DFT results

crystal, system, functional, remark, result
Si on Hf's site in a stack of amorphous HfO2 between TaN(001) electrodes, "2.4 Å from the electrode's outer plane at interface 1, at a site bonded to 1 N + 6 O, 8.0×10¹³ per cm²", DFT-PBEsol, one site in one model, defect-to-electrode electron transfer (Bader charge analysis) 1.25; QTAIM atomic charge of Si 3.16 e
N at the position of one O atom in amorphous HfO2 between W(110) electrodes, "interface 1, 1.1 Å from the electrode's outermost plane, site bonded to 1 Hf and 3 W, 8.8×10¹³ /cm²", DFT-HSE06, one site in one model, defect-to-electrode electron transfer (Bader charge analysis) -0.28; QTAIM atomic charge of N -1.65 e